| compound | symmetry | case | method | result |
|---|---|---|---|---|
| GaCu3 | Fm-3m | - | DFT (PBEsol) | near-Fermi-level density of states (DOS, window half-width ≈ 0.2 eV) 0.267 states/eV per atom; average v_F 11.73 10⁵ m/s; elastic tensor component C11 157.2 GPa; elastic tensor component C12 157.4 GPa; elastic tensor component C44 104.5 GPa |
| NpS2 | P4/nmm | - | hybrid DFT (HSE06) | near-Fermi-level density of states (DOS, window half-width ≈ 0.2 eV) 0.185 states/eV per atom; DOS spin polarization near E_F 25.30 %; maximum spin magnetic moment on a single atom 3.672 μB |
| In4Co | Im-3m | - | MS0 | near-Fermi-level density of states (DOS, window half-width ≈ 0.2 eV) 0.419 states/eV per atom; DOS spin polarization near E_F 16.12 %; maximum spin magnetic moment on a single atom 1.244 μB |
| InPd4 | Imma | in the Au4In lattice | DFT (LDA) | near-Fermi-level density of states (DOS, window half-width ≈ 0.2 eV) 0.948 states/eV per atom |